Formula	Space group	Functional	Remark	Energy of mixing ΔE_mix (reference states: LuYIr₆B₄ and LuYIr₆C₄, both in space group P6/mmm) [meV/atom]
LuYIr₆BC₃	P-6m2	revPBE	doubtful: it includes the strain energy of another functional's geometry	-3.128